Calculated properties

[HSE] Ag5PTe6 [C2/m]: calculated SOC-corrected band gap = 0.00 eV
[r²SCAN] Y3SnN2 [P63/mmc]: calculated SOC-corrected band gap = 0.00 eV